According to PBEsol+D3, Ga2SiTe in I-42d, No. 122 (+2% uniaxial strain along [001], other dimensions held) has a strain energy of 2.811 meV atom⁻¹ and a σ (uniaxial, tension positive) of 1.801 GPa. At the r2SCAN level, Al2WO6 in P-31m (-3.6% biaxial strain in the (0001) plane) shows a strain energy of 40.55 meV atom⁻¹ and a mean in-plane stress σ_∥ (positive = tensile) of -20.25 GPa. At the PET-OMAD-S+D3(BJ) (machine-learned potential) level, Al2InGa2As5 in Cm, No. 8 (+2.4% biaxial strain in the (010) plane, other dimensions held) shows a strain energy of 12.78 meV atom⁻¹ and a mean in-plane stress σ_∥ (positive = tensile) of 3.500 GPa. According to PBEsol, wurtzite InP (-1.6% uniaxial strain along [11-20]) has a strain energy of 1.819 meV atom⁻¹ and a σ (uniaxial, tension positive) of -1.441 GPa. According to PET-OMAD-S (machine-learned potential), Y2HfTi3Ir4 in C222, No. 21 (+0.8% uniaxial strain along [100]) has a strain energy of 0.490 meV atom⁻¹ and a σ (uniaxial, tension positive) of 1.057 GPa. According to PET-OMAD-S (machine-learned potential), zinc-blende ZnTe (+0.75% shear strain between [110] and [001]) has a strain energy of 0.142 meV atom⁻¹ and a shear component of the stress tensor of 0.228 GPa. According to rSCAN, NaBrF2 in P6_3/mmc, No. 194 (-1% uniaxial strain along [0001]) has a strain energy of 0.440 meV atom⁻¹ and a σ (uniaxial, tension positive) of -0.544 GPa. At the rev-vdW-DF2 level, NaIn2GaI4 in P2/m, No. 10 (+0.75% uniaxial strain along [001]) shows a strain energy of 0.103 meV atom⁻¹ and a σ (uniaxial, tension positive) of 0.099 GPa. According to rSCAN, AlSb in F-43m (-2.4% biaxial strain in the (001) plane) has a strain energy of 9.944 meV atom⁻¹ and a mean in-plane stress σ_∥ (positive = tensile) of -2.297 GPa. According to MACE-MPA-0 (machine-learned potential), NiAs-type NbS (+2% uniaxial strain along [1-100]) has a strain energy of 2.831 meV atom⁻¹ and a σ (uniaxial, tension positive) of 2.954 GPa. According to MACE-MPA-0 (machine-learned potential), FeB in Cmcm, No. 63 (+2.4% biaxial strain in the (001) plane, other dimensions held) has a strain energy of 13.96 meV atom⁻¹ and a mean in-plane stress σ_∥ (positive = tensile) of 11.48 GPa. According to LDA, rhombohedral BaBiO3 in R-3, No. 148 (+1.5% biaxial strain in the (11-20) plane) (remark: doubtful: the cells may differ in a second way, such as a distortion that only some of them made, so their differences needn't come from the stated change) has a strain energy of -2.389 meV atom⁻¹. At the PBEsol level, Pb2SnSSe2 in P-3m1 (-1% biaxial strain in the (10-10) plane) shows a strain energy of 1.470 meV atom⁻¹ and a mean in-plane stress σ_∥ (positive = tensile) of -0.889 GPa. According to PBEsol, double perovskite Ca3WO6 (+1.5% shear strain between [100] and [010]) has a strain energy of 0.620 meV atom⁻¹ and a shear component of the stress tensor of 1.044 GPa. At the r2SCAN+D3(BJ)-ATM level, GaAl2B2N5 in Cm, No. 8 (+1.8% shear strain between [001] and [010]) shows a strain energy of 1.536 meV atom⁻¹ and a shear component of the stress tensor of 3.177 GPa. At the rigid-ion Morse (force field) level, thortveitite-type Sc2Ge2O7 in C2/m (+1.5% biaxial strain in the (100) plane) shows a strain energy of 4.554 meV atom⁻¹ and a mean in-plane stress σ_∥ (positive = tensile) of 3.831 GPa.